MoONH (P3m1, No. 156) by the RPA on parting layers (on PBEsol's orbitals, with r2SCAN+rVV10's spacing and relaxation) -> ACFDT-RPA exfoliation energy E_exf 69.8 meV/Å²
Al(TeO3)(OH) (P21/m) by the RPA on parting layers (on PBEsol's orbitals, with r2SCAN+D4's spacing and relaxation) -> ACFDT-RPA exfoliation energy E_exf 31.8 meV/Å²
CdSnO₄H₂ (C2/m, No. 12) by the RPA on parting layers (on PBEsol's orbitals, with r2SCAN+rVV10's spacing and relaxation) -> ACFDT-RPA exfoliation energy E_exf 51.6 meV/Å²
chalcostibite CuSbS2 (Pnma) by the RPA on parting layers (on PBEsol's orbitals, with r2SCAN+D4's spacing and relaxation) -> ACFDT-RPA exfoliation energy E_exf 48.3 meV/Å²
CuAl₂O₄H (Pmn2₁, No. 31) by the RPA on parting layers (on PBEsol's orbitals, with r2SCAN+D4's spacing and relaxation) -> ACFDT-RPA exfoliation energy E_exf 85.6 meV/Å²
pyrophyllite dehydroxylate (Al₂Si₄O₁₁) by the RPA on parting layers (on PBEsol's orbitals, with r2SCAN+D4's spacing and relaxation) -> ACFDT-RPA exfoliation energy E_exf 8.0 meV/Å²
MoSiN₃H (R3m, No. 160) by the RPA on parting layers (on PBEsol's orbitals, with r2SCAN+D4's spacing and relaxation) -> ACFDT-RPA exfoliation energy E_exf 31.7 meV/Å²
BiHSe₂O₆ (Cmc2₁, No. 36) by the RPA on parting layers (on PBEsol's orbitals, with r2SCAN+D4's spacing and relaxation) -> ACFDT-RPA exfoliation energy E_exf 7.5 meV/Å²
Li₂H₄TeO₆ (C2/m, No. 12) by the RPA on parting layers (on PBEsol's orbitals, with r2SCAN+D4's spacing and relaxation) -> ACFDT-RPA exfoliation energy E_exf 47.8 meV/Å²
Cd(SH)Br (P63mc) by the RPA on parting layers (on PBEsol's orbitals, with r2SCAN+rVV10's spacing and relaxation) -> ACFDT-RPA exfoliation energy E_exf 21.2 meV/Å²
BiO(NO3) (Aem2) by the RPA on parting layers (on PBEsol's orbitals, with r2SCAN+rVV10's spacing and relaxation) -> ACFDT-RPA exfoliation energy E_exf 13.2 meV/Å²
calcium perrhenate (CaRe₂O₈) (P3̄m1, No. 164) by the RPA on parting layers (on PBEsol's orbitals, with r2SCAN+rVV10's spacing and relaxation) -> ACFDT-RPA exfoliation energy E_exf 15.9 meV/Å²
SnSb2O6(OH)2 (C2/m) by the RPA on parting layers (on PBEsol's orbitals, with r2SCAN+rVV10's spacing and relaxation) -> ACFDT-RPA exfoliation energy E_exf 48.4 meV/Å²
Nb₂S₅ (P321, No. 150) by the RPA on parting layers (on PBEsol's orbitals, with r2SCAN+D4's spacing and relaxation) -> ACFDT-RPA exfoliation energy E_exf 13.7 meV/Å²
RbNbOBr4 (C2) by the RPA on parting layers (on PBEsol's orbitals, with r2SCAN+rVV10's spacing and relaxation) -> ACFDT-RPA exfoliation energy E_exf 10.8 meV/Å²